First-principles data

[transition-state theory on r2SCAN+rVV10] clean GaAs (110) facet, reaction NH2N(CH3)2(g) → NH2* + N(CH3)2* (dissociative adsorption; NH2 goes to the As atom and N(CH3)2 to the Ga atom) at two bonded surface atoms (bare Ga and bare As), in-plane supercell area 1.35 nm² (remark: this method missed its lab check on barriers; a spin crossing wasn't calculated): log10 of the gas-surface reaction rate in s⁻¹ per free site at a reactant gas pressure of 1 Torr and 400 °C = 0.8, log10 of the gas-surface reaction rate in s⁻¹ per free site at a reactant gas pressure of 1 Torr and 550 °C = 0.9, log10 of the gas-surface reaction rate in s⁻¹ per free site at a reactant gas pressure of 1 Torr and 700 °C = 1.0, log10 k (s⁻¹) for barrier crossing from the adsorbed state, 400 °C = 3.1, log10 k (s⁻¹) for barrier crossing from the adsorbed state, 550 °C = 5.0, log10 k (s⁻¹) for barrier crossing from the adsorbed state, 700 °C = 6.3
[transition-state theory on HSE06-D3(BJ)//r2SCAN+rVV10 with a CCSD(T) cluster correction] amorphous SiO2 surface with 4.1 fluorine atoms per square nanometer, etch step (*O)3SiF + COF2(g) → (*O)2SiF2 + *OCOF (COF2 breaking the Si-O back bond), attack on the 1.64 Å bond of the Si with pre-reaction bonds to F (1.56 Å) and O (1.61, 1.62, 1.64 Å), in a cell of 1.45 nm² (remark: r2SCAN+rVV10 missed its lab check on barriers; one patch of a glass that a learned potential made; one site of one small amorphous model; the surface is metastable, as it has a lower form): log₁₀[r(1 Torr, 25 °C)/s⁻¹] for reaction from the gas phase (r per free site) = -29.5, log₁₀[r(1 Torr, 250 °C)/s⁻¹] for reaction from the gas phase (r per free site) = -16.6, log₁₀[r(1 Torr, 600 °C)/s⁻¹] for reaction from the gas phase (r per free site) = -9.5, log₁₀ of the surface reaction rate constant k (s⁻¹) from the adsorbed state at 25 °C = -23.0, log₁₀ of the surface reaction rate constant k (s⁻¹) from the adsorbed state at 250 °C = -8.3, log₁₀ of the surface reaction rate constant k (s⁻¹) from the adsorbed state at 600 °C = -0.4